Ta in P42/mnm, He interstitial defect, another low-energy configuration, He with 4 neighboring Ta, 1.88 Å from the closest Ta site of the perfect crystal
functional: r²SCAN
minimum He-Ta distance: 2.06 Å